DFT results

Calculations on V3WRu2 (Cmmm) with optPBE-vdW yield a density of states within about 0.4 eV of the Fermi level of 1.016 states/eV per atom.
With PET-OMat-S (machine-learned potential), we obtain for a (110)-oriented surface of Sc-Pt-Ni-Sn compound ScPtNiSn (F4̄3m) (6.8 Å thick film) a surface energy of 1.02 J/m².
Calculations on a (110)-oriented surface of Sc₂Hf₂N₃ (scandium hafnium nitride) (C2/m) (9.1 Å thick film) with HISS yield a density of states within about 0.2 eV of the Fermi level of 0.422 states/eV per atom.
With hybrid DFT (HSE06), we obtain for the point defect Ag(Cu) in Sr-Au-Cu compound Sr₃Au₄Cu₂ (C2/m) (1/6 substitution) a substitution energy of -0.10 eV.